* tetragonal MnCo3Ga4 [P4/mmm, tetragonal], +3% uniaxial strain along [001], other dimensions held: GGA-PBEsol DOS near EF (about ±0.2 eV) 0.426 states/eV per atom, degree of spin polarisation around EF -7.12 %, maximum atom-resolved spin moment 2.540 μ_B, strain energy 6.156 meV atom⁻¹, uniaxial stress σ (positive in tension) 5.475 GPa
* orthorhombic AlCoCuNi [Pmmm, orthorhombic]: PBEsol+SOC DOS near EF (about ±0.2 eV) 0.757 states/eV per atom, maximum atom-resolved spin moment 0.703 μ_B, maximum absolute local orbital moment 0.054 μ_B
* MoTaAlC [P63mc]: r²SCAN DOS near EF (about ±0.2 eV) 0.392 states/eV per atom
* tetragonal IrSi2 [I4/mcm, tetragonal]: OFR2 DOS near EF (about ±0.2 eV) 0.289 states/eV per atom
* rhombohedral V3Co4Zn [R-3m, rhombohedral], on the lattice of Ti3Co4Zn: r²SCAN DOS near EF (about ±0.2 eV) 0.634 states/eV per atom, degree of spin polarisation around EF 95.16 %, maximum atom-resolved spin moment 1.543 μ_B
* Zn3Ga5 [R-3m]: AM05 DOS near EF (about ±0.2 eV) 0.343 states/eV per atom
* orthorhombic TaNbTiN3 [Amm2, orthorhombic]: HSEsol DOS near EF (about ±0.2 eV) 0.359 states/eV per atom
* triclinic TaN2F4 [P-1, triclinic]: GGA-PBEsol (remark: doubtful: the cell's symmetry or starting geometry may have kept it from a lower structure) DOS near EF (about ±0.2 eV) 0.680 states/eV per atom
* cubic PtAl3 [Pm-3m, cubic]: TPSS DOS near EF (about ±0.2 eV) 0.439 states/eV per atom, average electron speed at the Fermi level 6.838 10⁵ m/s
* tetragonal VPd6In [P4/mmm, tetragonal]: r²SCAN DOS near EF (about ±0.2 eV) 0.618 states/eV per atom, degree of spin polarisation around EF 37.88 %, maximum atom-resolved spin moment 1.514 μ_B
* rhombohedral Ni3C [R-3c, rhombohedral]: HSE DOS near EF (about ±0.2 eV) 0.347 states/eV per atom
* tetragonal Zr3FeRh2 [P4/mmm, tetragonal]: r²SCAN DOS near EF (about ±0.2 eV) 0.739 states/eV per atom, degree of spin polarisation around EF 18.18 %, maximum atom-resolved spin moment 1.922 μ_B